First-principles data

CuCd2InSe4 [#8]; PET-OMat-S (machine-learned potential); volume 27.6 Å³/atom
Nb2V3Fe [#166], -3% biaxial strain in the (0001) plane; HSE06 (remark: doubtful: the k-mesh, or the interpolation on it, may be too coarse); density of states within about 0.2 eV of the Fermi level 0.552 states/eV per atom
Ca3Sb2S4Te2 [#166], +0.75% biaxial strain in the (0001) plane; HSE06+D3(BJ); volume 25.0 Å³/atom
Sn3GeS8 [#1]; PET-MAD-S 1.6 (machine-learned potential); bulk modulus 13 GPa